Simulation summary

At the r2SCAN ΔSCF on HSE06 geometries level, a Ga atom (bonded to 1 H at 1.60 Å and 3 O at 1.81 to 1.88 Å; bonded to the added H; 0.6 Å into the β-Ga2O3 from the interface) at interstitial H (charge -1; 1.1 Å into the β-Ga2O3 from the interface) in a stack of amorphous SiO2 on β-Ga2O3(-201) (remark: atoms' shifts narrowly missed their lab check; one small model of the interface; includes a wider rearrangement of the stack; a lower structure may be missing) shows a Ga 2p core-level shift relative to the same atom in the defect-free structure of -0.94 eV.